First-principles data

According to r2SCAN ΔSCF, the La_{Al}-Zr_{Al} complex in corundum (Al2O3) (charge +1, atom: O with 3 Al at 1.85 to 2.02 Å and 1 Zr at 2.01 Å, 2.0 Å from the defect) (remark: such values missed their lab check) has a ΔBE(O 1s) vs. defect-free bulk of 0.40 eV, an initial-state contribution to the O 1s core-level shift relative to the perfect crystal of 0.67 eV and a final-state contribution to the O 1s core-level shift relative to the perfect crystal of -0.27 eV.
According to r²SCAN, F on N's site next to a vacancy of N in rock-salt ZrN in Fm-3m (in the lowest form on its migration path) (remark: not checked against measurements) has a relaxation volume of 4.0 Å3.